## rhombohedral AlBiO3, under biaxial strain of +2% in the (10-10) plane, other dimensions fixed
GGA-PBEsol results
remark: doubtful: two programs disagree under PBEsol
energy relative to the unstrained cell: 7.620 meV/atom

## Fe5VS8 (No. 6), at 10 gigapascals
r²SCAN results
density of states within about 0.4 eV of the Fermi level: 0.548 states/eV per atom

## PuCl3 (No. 194)
HISS results
net moment: 1.25 μB per atom

## CuPdLa2Si4 (No. 38), in the unit cell of La2NiCuSi4
r²SCAN results
mean distance to the nearest neighbour: 2.562 Å
mean distance from the Pd site to its 5 nearest neighbours: 2.415 Å

## Sn2TiIn3N2 (No. 156)
r²SCAN results
density: 6.942 g/cm³
mean distance to the nearest neighbour: 2.577 Å
lattice constant a: 3.320 Å
lattice constant c: 16.49 Å
mean distance from the In site to its 3 nearest neighbours: 2.676 Å

## CuNpPO (No. 129)
DFT-LDA results
net moment: 0.76 μB per atom

## ordered ScP0.5As0.5 (No. 166)
MACE-MPA-0 (machine-learned potential) results
elastic constant C44: 74.74 GPa
Poisson's ratio (Hill average): 0.219
longitudinal speed of sound in a polycrystal: 6.521 km/s
transverse speed of sound in a polycrystal: 3.913 km/s
elastic Debye temperature: 477.3 K

## VHfS2Se2 (No. 164)
r²SCAN+rVV10 results
remark: without LO-TO splitting
top optical phonon: 344 cm⁻¹